compound & space group & system & method & remark & result \\
\hline
LaBiAl2O6 & Imm2 & - & DFT-PBEsol & - & m$_e$* 0.32 mₑ \\
cubic barium fluoride & - & -2% biaxial strain in the (110) plane & MACE-MPA-0 (machine-learned potential) & - & wavenumber of the lowest-lying optical phonon at the Brillouin zone centre (negative if imaginary) 160.7 1/cm \\
orthorhombic NiCoFe$_2$ & Pmm2 & - & EAM (force field) & - & cell volume per atom 11.4 Å³/atom \\
monoclinic CrW$_2$Ta$_2$Hf & C2/m & - & DFT-r2SCAN & - & density of states within about 0.2 eV of the Fermi energy 0.412 states/eV per atom \\
tetragonal SnSiO$_4$ & P$\bar{4}$2$_1$m & - & DFT-PBE & - & calculated direct band gap 1.781 eV \\
trigonal Ge$_5$Si & P$\bar{3}$m1 & -1% biaxial strain in the (0001) plane & DFT (LDA) & doubtful: the gap is so narrow that the bands may be crossed or inverted & calculated direct band gap 0.218 eV \\
tetragonal SnGe$_4$ & I$\bar{4}$m2 & - & SevenNet-l3i5 (machine-learned potential) & without LO-TO splitting & highest phonon wavenumber at q = 0 (without LO–TO splitting) 221 1/cm \\
cubic ScLiAg$_2$Cl$_6$ & Fm$\bar{3}$m & - & TASK & - & harmonic average of the effective mass of holes over crystal directions 1.390 mₑ \\